DFT results

La2Ag3Cu2 (C2/m) by r2SCAN+rVV10+SOC => near-Fermi-level density of states (DOS, window half-width ≈ 0.4 eV) 0.595 states/eV per atom
V2MoRu3 (P4/mmm), neutral vanadium on the ruthenium site (14-fold site), periodic cell with 24 atoms by r2SCAN+SOC => near-Fermi-level density of states (DOS, window half-width ≈ 0.4 eV) 0.794 states/eV per atom
Ta4NbVN6 (P-6) by PBEsol => near-Fermi-level density of states (DOS, window half-width ≈ 0.4 eV) 0.178 states/eV per atom
TiPtNiZn (I-4m2), neutral Ti-on-Zn antisite, 32-atom cell by PBEsol (remark: doubtful: the average over energy may be far from the value at the Fermi level itself, and can even change the other way) => near-Fermi-level density of states (DOS, window half-width ≈ 0.4 eV) 0.645 states/eV per atom